First-principles data

Formula; Space group; Method; Result
Rb2KNpS4; P2/m; r²SCAN+rVV10 shifted to the HSE06 gap; "589 nm refractive index along an indicatrix axis inclined at 51° to a 2.27; principal refractive index at 589 nm (axis inclined 32° to c) 2.89; refractive index along the b axis at 589 nm 4.88"
Pb2CoPuO8; P2/m; r²SCAN shifted to the HSE06 gap; "589 nm refractive index along an indicatrix axis inclined at 41° to a 2.45; principal refractive index at 589 nm (axis inclined 41° to c) 2.53; refractive index along the b axis at 589 nm 2.87"
CsLiThTe3; Cmcm; r²SCAN+rVV10 shifted to the HSE06 gap; "refractive index along the a axis at 589 nm 2.98; refractive index along the b axis at 589 nm 2.60; index of refraction for c-polarized light (589 nm) 2.87"
Sr2Cu2HfSe5; C2/m; r²SCAN shifted to the HSE06 gap; "589 nm refractive index along an indicatrix axis inclined at 14° to a 2.82; refractive index along the b axis at 589 nm 3.06; principal refractive index at 589 nm (axis inclined 12° to c) 3.35"
K7O2Cl3; I4/mmm; r²SCAN+rVV10 shifted to the HSE06 gap; "refractive index at 589 nm (E ⊥ c) 1.62; index of refraction for c-polarized light (589 nm) 1.63"
disodium manganese diphosphate (Na2MnP2O7); P-1; r²SCAN+U shifted to the HSE06 gap; "principal refractive index at 589 nm (axis inclined 28° to c) 1.60; refractive index n at 42° from [010] (λ = 589 nm) 1.61; 589 nm refractive index along an indicatrix axis inclined at 23° to a 1.62"
Na3Ga(HPO4)(PO4)(OH); C2/m; r²SCAN shifted to the HSE06 gap; "refractive index along the b axis at 589 nm 1.55; principal refractive index at 589 nm (axis inclined 4° to c) 1.55; principal refractive index at 589 nm (axis close to the bc-plane normal) 1.57"
RbNaAg2Se2; P-3m1; r²SCAN+rVV10 shifted to the HSE06 gap; "refractive index at 589 nm (E ⊥ c) 2.81; index of refraction for c-polarized light (589 nm) 2.41"
C18H13FO2; P21; r²SCAN+rVV10 shifted to the HSE06 gap; "principal refractive index at 589 nm (axis close to the bc-plane normal) 1.71; refractive index along the b axis at 589 nm 1.88; principal refractive index at 589 nm (axis inclined 8° to c) 2.16"
Cs3Rh2H9; P63/mmc; r²SCAN shifted to the HSE06 gap; "refractive index at 589 nm (E ⊥ c) 1.78; index of refraction for c-polarized light (589 nm) 1.97"
FrBi(SeO4)2; R-3; r²SCAN shifted to the HSE06 gap with spin–orbit coupling; "refractive index at 589 nm (E ⊥ c) 1.79; index of refraction for c-polarized light (589 nm) 1.81"
BiMnGaO5; Pbam; r²SCAN+U shifted to the HSE06 gap; "refractive index along the a axis at 589 nm 2.47; refractive index along the b axis at 589 nm 2.58; index of refraction for c-polarized light (589 nm) 2.56"
ordered Rb0.5Li0.5NH2; Pnma; r²SCAN+rVV10 shifted to the HSE06 gap; "refractive index along the a axis at 589 nm 1.67; refractive index along the b axis at 589 nm 1.67; index of refraction for c-polarized light (589 nm) 1.69"
C12H6N4; C2/c; r²SCAN+rVV10 shifted to the HSE06 gap; "principal refractive index at 589 nm (axis inclined 25° to c) 1.59; 589 nm refractive index along an indicatrix axis inclined at 35° to a 1.86; refractive index along the b axis at 589 nm 1.91"
Tl2NdTbS4; P2/m; r²SCAN+rVV10 shifted to the HSE06 gap; "refractive index along the b axis at 589 nm 2.75; refractive index along the a axis at 589 nm 2.75; refractive index along c* at a wavelength of 589 nm 2.81"
Ba4Nb2TeO12; R3m; r²SCAN shifted to the HSE06 gap; "refractive index at 589 nm (E ⊥ c) 2.13; index of refraction for c-polarized light (589 nm) 2.04"
bismuth triselenide (Bi2Se3); C2/m; r²SCAN+rVV10 shifted to the HSE06 gap; "589 nm refractive index along an indicatrix axis inclined at 18° to a 4.61; principal refractive index at 589 nm (axis inclined 12° to c) 4.91; refractive index along the b axis at 589 nm 5.45"
Ba2SrTeO6; C2/m; r²SCAN shifted to the HSE06 gap; "principal refractive index at 589 nm (axis close to the bc-plane normal) 1.89; refractive index along the b axis at 589 nm 1.89; principal refractive index at 589 nm (axis inclined 6° to c) 1.90"
LiPbVCl6; P312; r²SCAN+U shifted to the HSE06 gap; "refractive index at 589 nm (E ⊥ c) 1.98; index of refraction for c-polarized light (589 nm) 2.00"
takedaite (tricalcium borate); -; r²SCAN shifted to the HSE06 gap; "refractive index at 589 nm (E ⊥ c) 1.76; index of refraction for c-polarized light (589 nm) 1.66"
Tl2SrPbO6; R3; r²SCAN shifted to the HSE06 gap; "refractive index at 589 nm (E ⊥ c) 2.68; index of refraction for c-polarized light (589 nm) 2.55"
Sr2ScMoO6; P21/c; r²SCAN+U shifted to the HSE06 gap; "refractive index along c* at a wavelength of 589 nm 1.27; refractive index along the b axis at 589 nm 1.75; refractive index along the a axis at 589 nm 1.78"
C9H14Cl2OTi; P21; r²SCAN+rVV10 shifted to the HSE06 gap; "index of refraction for c-polarized light (589 nm) 1.78; refractive index along the b axis at 589 nm 1.82; RI (589 nm, ⊥ bc plane) 1.82"
MgHg2S3; Cmc21; r²SCAN+rVV10 shifted to the HSE06 gap; "refractive index along the a axis at 589 nm 2.69; refractive index along the b axis at 589 nm 2.71; index of refraction for c-polarized light (589 nm) 2.76"
Cs2HfBr4Cl2; C2/m; r²SCAN+rVV10 shifted to the HSE06 gap; "589 nm refractive index along an indicatrix axis inclined at 43° to a 1.87; principal refractive index at 589 nm (axis inclined 42° to c) 1.91; refractive index along the b axis at 589 nm 1.92"
RbTaSiS5; P-1; r²SCAN+rVV10 shifted to the HSE06 gap; "589 nm refractive index along an indicatrix axis inclined at 40° to a 2.62; refractive index n at 20° from [010] (λ = 589 nm) 2.63; principal refractive index at 589 nm (axis inclined 35° to c) 2.82"
TlCu2TeCl8; P-1; r²SCAN+rVV10 shifted to the HSE06 gap; "principal refractive index at 589 nm (axis inclined 47° to c) 2.30; refractive index n at 31° from [010] (λ = 589 nm) 2.35; 589 nm refractive index along an indicatrix axis inclined at 32° to a 2.82"
GaTe; R-3m; r²SCAN+rVV10 shifted to the HSE06 gap; "refractive index at 589 nm (E ⊥ c) 3.43; index of refraction for c-polarized light (589 nm) 3.36"
Li2Tl2PuS4; C2/m; r²SCAN shifted to the HSE06 gap; "principal refractive index at 589 nm (axis inclined 10° to c) 2.83; refractive index along the b axis at 589 nm 3.16; principal refractive index at 589 nm (axis close to the bc-plane normal) 3.10"
C18H10Cl2O2S2; P-1; r²SCAN+rVV10 shifted to the HSE06 gap; "589 nm refractive index along an indicatrix axis inclined at 41° to a 2.52; principal refractive index at 589 nm (axis inclined 47° to c) 1.87; refractive index n at 34° from [010] (λ = 589 nm) 2.21"
CsMo3I3Cl4; P-31c; r²SCAN+U+rVV10 shifted to the HSE06 gap; "refractive index at 589 nm (E ⊥ c) 2.39; index of refraction for c-polarized light (589 nm) 2.36"
ScTi2VO6; P1; r²SCAN+U shifted to the HSE06 gap; "589 nm refractive index along an indicatrix axis inclined at 34° to a 3.06; refractive index n at 40° from [010] (λ = 589 nm) 3.28; principal refractive index at 589 nm (axis inclined 26° to c) 3.32"